First-principles data

| Compound | System | Method | Remark | Nuclear quadrupole coupling constant C_Q of ¹⁷O [MHz] |
|---|---|---|---|---|
| amorphous InGaZnO4 of low density (5.53 g/cm³) | O atom (bonded to 2 Ga and 2 Zn; 2.82 Å from the defect) at interstitial H (charge -1; as a hydroxyl; nearest metals Ga at 2.4 Å, Ga at 2.5 Å, Zn at 2.5 Å, Zn at 2.7 Å and In at 2.9 Å) | HSE06 on r²SCAN geometries | such values missed their lab check; a learned potential made the glass; metals trap two of the electrons, and in HSE06 such forms are almost never as stable as charge +1; includes a lasting rearrangement of the glass; the sign means little, as η is near 1 | -2.40 |